First-principles data

AlN(0001) with θ(F) = 3/4 ML, 1 ML being one per top Al, recoil ejection of AlF from the surface, single trajectory, E_recoil = 13.12 eV, AlF with its bridging ligands kicked collectively along the outward normal, 3 Al–N + 1 Al–F + 1 F–Al bonds to the surface, Al depth 1.69 Å below the top atom, cell area 1.00 nm², 0 K, leaving fragment = kicked atoms + ligands still attached − any lost / r2SCAN molecular dynamics / m_sph of the departing fragment at t = 7.43 fs 0.00 μ_B / m_sph of the departing fragment at t = 15.93 fs 0.00 μ_B / m_sph of the departing fragment at t = 26.05 fs 0.00 μ_B / m_sph of the departing fragment at t = 38.9 fs 0.00 μ_B / m_sph of the departing fragment at t = 60.97 fs 0.19 μ_B / m_sph of the departing fragment at t = 90.71 fs 0.27 μ_B
rearranged form of bare monoclinic HfO2(001), then modified (added HCl: 2.8 per nm²), recoil ejection of HfCl from the surface, HfCl launched outward along the surface normal with 17.85 eV, all its atoms at one velocity, 5 Hf-O surface bonds, Hf 2.05 Å below the highest atom, 1.06 nm² cell at 0 K, single run, the outgoing fragment being the kicked atoms with any ligands still hanging on, minus any that broke away / r2SCAN molecular dynamics / m_sph of the departing fragment at t = 122.8 fs 0.00 μ_B / m_sph of the departing fragment at t = 157.3 fs 0.00 μ_B / m_sph of the departing fragment at t = 196.3 fs 0.00 μ_B / m_sph of the departing fragment at t = 236.8 fs 0.00 μ_B / m_sph of the departing fragment at t = 282.94 fs 0.00 μ_B